The point defect S_F in YOF [P21/c] (in the growth that favours it most) was studied in r2SCAN with HSE06 band edges (remark: further charges may be stable), where its E_form (E_F at midgap) equals 1.01 eV.

W on Ta's site in Na2Ta4O11 [R-3c] (site 6b at 0 0 0, in the growth that favours it most) was studied in r2SCAN with HSE06 band edges, where its E_form (E_F at midgap) equals -0.84 eV.